Computed values

1. ordered Hf0.25Zr0.75As0.5P0.5 (space group P3m1): DFT-r2SCAN electrons per atom (filled shells, Hf 5d) 3.1, electrons per atom (filled shells, Zr 4d) 3.1, band centre from the Fermi level (filled shells, Zr 4d) -3.10 eV, electrons per atom (filled shells, As 4s) 1.5, band centre from the Fermi level (filled shells, As 4s) -11.36 eV, electrons per atom (filled shells, As 4p) 3.8
2. Au1 La2 Pt3 Zn4 (space group P-4m2): DFT-r2SCAN electrons per atom (filled shells, Au 5d) 9.7, band centre from the Fermi level (filled shells, Au 5d) -5.05 eV, electrons per atom (filled shells, Zn 3d) 10, band centre from the Fermi level (filled shells, Zn 3d) -7.44 eV
3. HfZrTiAg (space group P4mm): DFT-r2SCAN electrons per atom (filled shells, Ag 4d) 9.7, band centre from the Fermi level (filled shells, Ag 4d) -5.40 eV
4. Mn1 S6 Sb2 Tl3 (space group P-1): DFT-r2SCAN electrons per atom (filled shells, Tl 6s) 1.8, band centre from the valence band top (filled shells, Tl 6s) -4.75 eV, electrons per atom (filled shells, Tl 6p) 1.0, electrons per atom (filled shells, Mn 3d) 5.2, band centre from the valence band top (filled shells, Mn 3d) -3.28 eV, electrons per atom (filled shells, Sb 5s) 1.8
5. Au1 Cl1 F3 P1 (space group Pnma): r²SCAN+rVV10 electrons per atom (filled shells, Au 5d) 9.5, band centre from the valence band top (filled shells, Au 5d) -2.97 eV, electrons per atom (filled shells, P 3p) 1.5, band centre from the valence band top (filled shells, P 3p) -7.37 eV, electrons per atom (filled shells, Cl 3p) 5.6, band centre from the valence band top (filled shells, Cl 3p) -2.11 eV
6. As2 S1 Te2 (space group P-1): r²SCAN+rVV10 electrons per atom (filled shells, As 4s) 1.8, band centre from the valence band top (filled shells, As 4s) -10.68 eV, electrons per atom (filled shells, As 4p) 3.0, band centre from the valence band top (filled shells, As 4p) -4.06 eV, electrons per atom (filled shells, Te 5s) 1.9, band centre from the valence band top (filled shells, Te 5s) -10.81 eV
7. Ag2Au4Zn3 (space group C2/m): DFT-r2SCAN electrons per atom (filled shells, Ag 4d) 9.9, band centre from the Fermi level (filled shells, Ag 4d) -5.01 eV, electrons per atom (filled shells, Au 5d) 9.8, band centre from the Fermi level (filled shells, Au 5d) -4.79 eV, electrons per atom (filled shells, Zn 3d) 10, band centre from the Fermi level (filled shells, Zn 3d) -7.76 eV
8. Cu6 Sn1 Zn2 (space group C2/m): DFT-r2SCAN electrons per atom (filled shells, Sn 5p) 3.6, band centre from the Fermi level (filled shells, Sn 5p) -4.04 eV
9. CoAs2Te2O10 (space group P-1): r²SCAN+U electrons per atom (filled shells, Te 5s) 1.5, band centre from the valence band top (filled shells, Te 5s) -8.75 eV, electrons per atom (filled shells, Te 5p) 1.8, band centre from the valence band top (filled shells, Te 5p) -5.07 eV, electrons per atom (filled shells, O 2p) 5.0, band centre from the valence band top (filled shells, O 2p) -3.38 eV
10. Eu1 La1 Li1 S3 (space group C2/m): DFT-r2SCAN electrons per atom (filled shells, S 3p) 4.8, band centre from the Fermi level (filled shells, S 3p) -3.61 eV
11. Sb8 Se3 (space group R-3m): r²SCAN+rVV10 electrons per atom (filled shells, Sb 5s) 1.8, band centre from the Fermi level (filled shells, Sb 5s) -9.33 eV, electrons per atom (filled shells, Sb 5p) 3.0, band centre from the Fermi level (filled shells, Sb 5p) -3.62 eV, electrons per atom (filled shells, Se 4p) 4.4, band centre from the Fermi level (filled shells, Se 4p) -3.68 eV
12. In2 Ni1 Pd1 (space group Fm-3m): DFT-r2SCAN electrons per atom (filled shells, Ni 3d) 9.0, band centre from the Fermi level (filled shells, Ni 3d) -1.56 eV, electrons per atom (filled shells, Pd 4d) 9.4, band centre from the Fermi level (filled shells, Pd 4d) -3.59 eV, electrons per atom (filled shells, In 5s) 1.0, band centre from the Fermi level (filled shells, In 5s) -6.75 eV